Simulation summary

crystal  symmetry  functional  result  measured
orthorhombic ZrP2O7  Pnnm, no. 58  r2SCAN  calculated density 2.81 g cm⁻³; decomposition energy (negative if stable) 20 meV/atom; cohesive energy 6.05 eV atom⁻¹  ZrP2O7 (Pa-3): density = 3.195 g/cm³ (X-ray)
monoclinic Ga13Rh4  C2/m, no. 12  revTPSS  calculated density 8.21 g cm⁻³; DOS(EF) 0.26 per eV per atom  -